First-principles data

compound & case & method & Bader charge of the Hf atom [e] & net Bader charge of all ligands [e] & outward displacement of the Hf atom [Å] & shortest Hf–surface bond length [Å] & number of surface bonds retained by the Hf atom \\
\hline
HfF$_4$(100) carrying one additional HfF$_4$ formula unit & added Hf atom (originally bonded to 6 F) carrying 4 I (the surface has 4 F fewer), 1.52 nm² surface cell & r2SCAN+rVV10 & 2.23 & -1.96 & 1.23 & 2.16 & 2 \\